Q: What does rev-vdW-DF2 give for the dissociation of adsorbed CH₃CH₂OH into adsorbed CH₂CH₂OH and H on Mo(110) with 2.3 preadsorbed Cp ligands per nm² (surface cell area 1.75 nm²) (remark: this method missed its lab check on clean surfaces' barriers; any barrier to entering the layer is left out)?
A: The apparent activation energy relative to the gas-phase reactant is 0.04 eV.